Crystal  System  Functional  Remark  Result
freestanding (111)-oriented monoclinic ZrO2 (P21/c) thin film with a thickness of 5 cation layers  double-sided NH3 adsorption, 1 per side per 49 Å² cell  one-shot HSE06 on r²SCAN+rVV10 orbitals and geometries  this method missed its lab check; sensitive to the arrangement of H; the k-mesh can miss a band edge  depth of the bulk valence band maximum below the average of the two surface vacuum levels 6.79 eV
isolated slab with 7 metal-atom layers built from bulk P42/nmc Hf0.5Zr0.5O2 in the (110) orientation  clean slab, Hf and Zr on alternating planes, indexed to a 3.6 × 3.6 × 5.2 Å bulk cell  r²SCAN+rVV10  not checked against measurements; the film left that phase as it relaxed, and what it became depends on the search; the k-mesh can miss a band edge  ionization potential (IP) at the face with the higher vacuum level 7.46 eV; lower of the two faces' vacuum levels minus the valence band edge energy 7.36 eV; χ (face with higher E_vac) 3.35 eV; EA (lower-vacuum-level face) 3.25 eV; calculated E_g (counting any surface states) 4.1 eV
free-standing (001) slab of polar orthorhombic (Pca21) HfO2 with 6 cation layers  polarization along c, per 26 Å² cell: 3 H2O on each side, 1 H⁺ removed from the positive side and added to the negative side  one-shot HSE06 on r²SCAN+rVV10 orbitals and geometries  not checked against measurements; some molecules are loosely bound and turn easily; sensitive to the arrangement of H; the k-mesh can miss a band edge  ionisation energy E_I on the P+ side 7.14 eV; IP on the negative side of the polarization 6.02 eV